First-principles data

formula	space group	case	functional	remark	result
baddeleyite (zirconia)	-	gold on the zirconium site (Au_Zr), total magnetization (μB): 1 for q = +2, 0 for q = +1, metastable minimum for q = +1	r²SCAN	one charge would lose its carrier to a band; such values missed their lab check	1D effective phonon energy ħΩ, charge +2, +2/+1 CCD 28 meV; relaxation energy in charge state +1, from the equilibrium geometry of charge state +2 0.90 eV; Huang–Rhys factor on the q = +1 potential energy surface, starting from the q = +2 structure 20; 1D effective phonon energy ħΩ, charge +1, +2/+1 CCD 37 meV; luminescence band width at 0 K for capture of an electron by the defect with charge +2 0.54 eV
ordered Hf₀.₅Zr₀.₅O₂	Pc, monoclinic	nitrogen interstitial defect (Nᵢ), total magnetization (μB): 1 for q = +4, 0 for q = +3, metastable minimum for q = +4	HISS	one charge is never the lowest (negative U); such values missed their lab check	1D effective phonon energy ħΩ, charge +4, +4/+3 CCD 27 meV; relaxation energy in charge state +3, from the equilibrium geometry of charge state +4 1.43 eV; Huang–Rhys factor on the q = +3 potential energy surface, starting from the q = +4 structure 43; 1D effective phonon energy ħΩ, charge +3, +4/+3 CCD 29 meV; luminescence band width at 0 K for capture of an electron by the defect with charge +4 0.55 eV